Calculated properties

HSE06 predicts that Nᵢ⁰ in yttrium hafnium nitride YHf₅N₆ (space group C2/m, #12) (36-atom supercell, referenced to the pure elements) (remark: doubtful: it includes the strain energy of another functional's geometry) has a defect formation enthalpy ΔHf of 2.43 eV.
HSE12s gives S substituting for O in La2ZnO2 (space group I4/mmm) (1 in 10) a density of electronic states g(E) within roughly 0.4 eV on either side of the Fermi level of 0.380 states/eV per atom.
r2SCAN predicts that a (110) slab of Mg-Hf-Zr-Ag compound MgHfZrAg (space group P4mm, #99) (film 11.1 angstroms in thickness) has a surface energy σ of 1.63 J/m².
HSE06 gives a (110) slab of Gd-Hg compound GdHg (space group Pm-3m, #221) (film 15.7 angstroms in thickness) a density of electronic states g(E) within roughly 0.2 eV on either side of the Fermi level of 0.636 states/eV per atom, a spin polarisation in the vicinity of the Fermi level of 15.59 % and a largest atomic spin magnetic moment of 7.451 μ_B.
HSE06 predicts that GeSc₄SiZn₆ (space group Fmm2, #42) has a density of electronic states g(E) within roughly 0.4 eV on either side of the Fermi level of 0.441 states/eV per atom.
HSE06 gives the La-Pt-Sn compound La₂PtSn₂ (space group C2/m, #12) a calculated band gap of 0.00 eV.
HSE06 gives Al₄As₃Ga₆NP₆ (space group C2, #5) a calculated band gap of 1.81 eV.
optPBE-vdW predicts that Bi_{Si} (site 2 of 2) in titanium ruthenium silicide TiRu₅Si₄ (space group P4/mmm, #123) (sublattice concentration 1/16) has a density of electronic states g(E) within roughly 0.4 eV on either side of the Fermi level of 0.330 states/eV per atom.